Calculated properties

formula & symmetry & case & theory & IP [eV] \\
\hline
magnesium monoxide (MgO) & - & (001) surface slab, about 8 Å thick, with Ni for the outermost Mg & r²SCAN+rVV10 & 4.37 \\
ordered Ga$_{0.4}$Al$_{0.6}$As & Imm2 & (100) face, 8.1 Å film & DFT (LDA) & 5.41 \\